Q: What does DD-PBE0 on HSE06 geometries give for Nb on Zr's site in monoclinic ZrO2 (space group P21/c) (charge -1, spin 1, about C1 symmetry)?
A: The integrated spin density summed over all Nb sites is 1.45 electrons, the integrated spin density summed over all O sites is 0.41 electrons and the integrated spin density summed over all Zr sites is 0.14 electrons.